α-cristobalite SiO2(101) with 4.9 single silanols per nm², C atom (bonded to H and 2 C; one of 3 alike) of intact adsorbed MgCp2, coverage 0.61 per nm² | r2SCAN ΔSCF on r2SCAN+rVV10 geometries (remark: not checked against measurements; partly dissociated, with a bond stretched by over 18%) | core-level C 1s binding-energy shift (relative to C bonded to H, 2 C and Mg in gaseous MgCp2): -0.81 eV | initial-state part of the C 1s shift (relative to C bonded to H, 2 C and Mg in gaseous MgCp2): -0.08 eV | final-state (screening) part of the C 1s shift (relative to C bonded to H, 2 C and Mg in gaseous MgCp2): -0.73 eV
bare Ru(0001), C atom (in C2H3O; bonded to O and C, and to Ru of the surface) of reacted MeCHO (split into C2H3O (on Ru) and H (on Ru)), coverage 0.99 per nm² | PBEsol ΔSCF on r2SCAN+rVV10 geometries (remark: not checked against measurements; other products may be lower) | core-level C 1s binding-energy shift (relative to C bonded to H, O and C in gaseous MeCHO, after adding the adsorbate-free surface's work function): -3.52 eV
hydroxylated monoclinic HfO2(-111), with 2.3 terminal OH and 2.3 bridging OH per nm², C atom (bonded to 3 H and O) of intact adsorbed Hf(MeCp)2Me(OMe), coverage 0.76 per nm² | HSE06 ΔSCF on r2SCAN+rVV10 geometries (remark: not checked against measurements) | core-level C 1s binding-energy shift (relative to C bonded to 3 H and O in gaseous Hf(MeCp)2Me(OMe)): -0.53 eV
hydroxylated α-Al2O3(0001) slab carrying 15.3 bridging OH groups per square nanometer of surface, C atom (bonded to 3 H and O; one of 4 alike) of intact adsorbed Hf(OMe)4, surface concentration Γ = 0.73 nm⁻² | r2SCAN ΔSCF on r2SCAN+rVV10 geometries (remark: not checked against measurements) | core-level C 1s binding-energy shift (relative to C bonded to 3 H and O in gaseous Hf(OMe)4): -2.05 eV | initial-state part of the C 1s shift (relative to C bonded to 3 H and O in gaseous Hf(OMe)4): -1.19 eV | final-state (screening) part of the C 1s shift (relative to C bonded to 3 H and O in gaseous Hf(OMe)4): -0.86 eV
bare Mo(110), C atom (bonded to H and 2 C, and to Mo of the surface; C-C 1.43 to 1.46 Å, C-surface Mo 2.21 Å; one of 3 alike) of intact adsorbed benzene, coverage 0.89 per nm² | RPBE ΔSCF on r2SCAN+rVV10 geometries (remark: not checked against measurements) | core-level C 1s binding-energy shift (relative to C bonded to H and 2 C in gaseous C6H6, after adding the adsorbate-free surface's work function): -1.82 eV
Si(100)-p(2×2) (clean, buckled dimers), C atom (bonded to 2 H, C and S) of intact adsorbed BuSH, surface concentration Γ = 0.85 nm⁻² | HSE06 ΔSCF on r2SCAN+rVV10 geometries (remark: not checked against measurements; less sure, as electrons probably drifted into a level that the hole pulls down) | core-level C 1s binding-energy shift (relative to C bonded to 2 H, C and S in gaseous BuSH): -0.65 eV